Calculated properties

cesium technetium phosphide CsTcP in P4/nmm by HSE06 -> maximum absolute local magnetic moment on Tc (atomic-sphere integration) 0.80 μB
Ba₃Sc₂Bi₄ intermetallic in C2/m by r²SCAN+rVV10 -> CBM effective mass 2.50 m_e
C₁₉H₁₇ClO in P2₁ by r²SCAN+rVV10 -> magnitude of e²qQ/h at the Cl site 68.4 MHz, position of the highest-frequency peak in the chlorine NQR spectrum 34.3 MHz
Ta₃Mo intermetallic in Immm by r²SCAN -> 5d orbital population per Ta atom (occupied states) 4.0, centroid of the occupied Ta 5d PDOS (E_F = 0) -1.95 eV, 4d orbital population per Mo atom (occupied states) 5.4, centroid of the occupied Mo 4d PDOS (E_F = 0) -1.99 eV
Y₆Rh₂AsTe₃ in C2/m by r²SCAN+rVV10 -> closest Y–Rh contact distance 2.79 angstrom, closest Y–As contact distance 2.88 angstrom, closest Y–Te contact distance 3.12 angstrom
Sr₂Ni₄GeAs₃ in P-4m2 by r²SCAN (remark: metallic, and in good metals electrons carry most of the heat) -> B/G ratio 1.98, longitudinal sound velocity 4.91 km s⁻¹, sound velocity v_T (shear mode) 2.70 km s⁻¹, Debye-averaged speed of sound 3.01 km s⁻¹, Θ_D 347 K, lower limit of lattice thermal conductivity 0.86 W/m-K
Y₂CoIn intermetallic in P4/mmm by r²SCAN -> worst-axis ρ_0λ 33.5 ×10⁻¹⁶ Ω m², spin polarisation of the current 38 %
CsYPuBr6 in P-31c by r²SCAN+U -> volume magnetization μ_0M 0.18 T
LaMgSn intermetallic in Pnma by r²SCAN -> average Bader charge of La 1.22 e, average Bader charge of Mg 1.35 e, average Bader charge of Sn -2.57 e
hafnium zirconium germanide Hf₂ZrGe in Cmcm by r²SCAN -> electronic density of states at the Fermi level N(E_F) 0.69 per eV per atom
barium gold tin antimonide Ba₂Au₄SnSb₃ in P-4m2, 121Sb Mössbauer spectrum by r²SCAN+rVV10 -> mean IS (vs. InSb) -0.17 mm/s
rutile-type cobalt(II) fluoride by r²SCAN+U -> energy above the convex hull 0.0 meV per atom, D_calc 4.59 g/cc; vs measured: density = 4.46 g/cm³ (298 K)
Be2Te7Cl6 in Pnnm by r²SCAN+rVV10 -> electron density-of-states effective mass 3.6 m_e, effective DOS N_c (T = 300 K) 1.7e+20 cm^-3, energy offset of the second conduction band from the first 0.00 eV, hole mass 1.2 m_e, m*_DOS,h 1.9 m_e, N_V (300 K) 6.8e+19 cm^-3
Mn₄NiAl₅ intermetallic in P4/mmm by r²SCAN -> worst-axis ρ_0λ 21.4 ×10⁻¹⁶ Ω m²
scandium iridium sulfide Sc₇Ir₂S₂ in Imm2 by r²SCAN -> density of states at the Fermi level with spin-orbit coupling 0.50 per eV per atom, cohesive energy per atom with spin-orbit coupling (SOC) 5.48 eV per atom
cesium sodium gadolinium chloride double perovskite by HSE06 -> calculated E_g^dir 6.32 eV